First-principles data

Calculations on the neutral Ni vacancy (next to 4 Fe, 2 Ni, 2 Pd and 4 Pt) in Ni4PdPt4Fe3 (space group #6) (24-atom cell, chemical potentials of the pure elements) with GGA-PBEsol yield a formation energy of 1.6 eV. Calculations on a (10-10)-oriented surface of Zn2Sc (space group #194) (9.0 Å slab) with vdW-DF-C09 yield a near-Fermi-level density of states (DOS, window half-width ≈ 0.2 eV) of 0.894 states/eV per atom. Calculations on a two-dimensional crystal of Sn2ZrSSe5 (space group #8) (2 ML) with HSE12s (remark: doubtful) yield a VBM depth below vacuum of 6.6 eV. With GFN1-xTB (tight binding), we obtain for the neutral Ge vacancy (site 1 of 11) in ordered Sn0.0625Ge0.9375 (space group #38) (supercell size: 32 atoms) a calculated E_gap (HOMO-LUMO) of 0.000 eV.